DFT results

Formula  Space group  Functional  Shear modulus [GPa]  Young's modulus [GPa]
ordered AgInTe$_{0.5}$S$_{1.5}$  C2  r2SCAN+rVV10  13  37
Hf$_5$TiC$_5$  C2/m  r2SCAN  156  377
Sc$_2$Mg$_2$Ag  I4/mmm  r2SCAN  31  79
PdAl  P2$_1$3  r2SCAN  74  193
PtBiSb  P2$_1$3  r2SCAN  47  123
Li$_5$InSn  R3m  r2SCAN+rVV10  25  58
ScPtSi2  Pnma  r2SCAN  68  176
LiH$_2$PO$_4$ (monolithium phosphate)  Pna2$_1$  r2SCAN+rVV10  21  52
TmFeH$_4$  Cmcm  r2SCAN  66  167
Dy$_2$CO  I4$_1$/amd  r2SCAN  113  269
ordered ZrSe$_{0.5}$S$_{2.5}$  Pm  r2SCAN+rVV10  22  57
CrCo$_6$Ga$_5$  Cmmm  r2SCAN  92  236
K$_4$Hf$_5$O$_{12}$  P$\bar{3}$m1  r2SCAN  66  171
RhAg$_7$  Fm$\bar{3}$m  r2SCAN  33  92
Ba2TiO4  P21/c  r2SCAN+rVV10  33  86
ScMgNb  P4/nmm  r2SCAN  35  89